[DFT (PBEsol)] hexagonal CoZn (P-6m2, no. 187), +1.5% biaxial strain parallel to (0001): density of states N(E) averaged over approximately EF ± 0.2 eV = 1.150 states/eV per atom, mean carrier speed at the Fermi energy = 2.525 10⁵ m/s, spin polarization around the Fermi energy = -62.71 %, maximum spin magnetic moment on a single atom = 1.316 μ_B, strain-induced change in total energy = 4.420 meV atom⁻¹, mean in-plane normal stress in the tension-positive convention = 4.404 GPa
[SCAN] tetragonal Fe2NiRu (P4/mmm, no. 123): density of states N(E) averaged over approximately EF ± 0.2 eV = 1.073 states/eV per atom, spin polarization around the Fermi energy = -39.14 %, maximum spin magnetic moment on a single atom = 3.183 μ_B
[optB88-vdW] 1T-niobium diselenide: density of states N(E) averaged over approximately EF ± 0.2 eV = 0.627 states/eV per atom, mean carrier speed at the Fermi energy = 4.402 10⁵ m/s
[DFT (PBE)] hexagonal B2Co3Hf (P6/mmm, no. 191) (remark: doubtful): density of states N(E) averaged over approximately EF ± 0.2 eV = 0.412 states/eV per atom